Calculated properties

With HSE06, we obtain for In on Hf's site next to La on Hf's site in monoclinic HfO2 (P21/c) (charge -1, spin 1/2, about C1 symmetry, nucleus: Hf with 7 O at 2.01 to 2.34 Å, 2.17 Å from the atom with the most spin) (remark: this charge is never the stable one; the isotropic part lacks core polarization) an A$_{iso}$(¹⁷⁷Hf) of -25.5 MHz and a ¹⁷⁷Hf dipolar HFC A$_{dip}$ (A∥ = A$_{iso}$ + 2A_dip) of -0.82 MHz.